DFT results

## β-silicon nitride [P63/m, No. 176], magnesium substitutional on silicon, charge 0, Cs symmetry, local vibrational mode: the 3rd highest of 6, mostly of atoms other than the defect's Mg, in a phonon gap
r²SCAN results
remark: its lab check passed, but had no case like this; a nearby empty level may soften the modes too much
harm. freq.: 828 cm-1
harmonic wavenumber ν̃ of the ²⁶Mg-labelled defect (²⁶Mg replacing ²⁴Mg): 827 cm-1
harmonic vibrational frequency with one ¹⁴N atom 1.92 Å from the defect's Mg replaced by ¹⁵N: 812 cm-1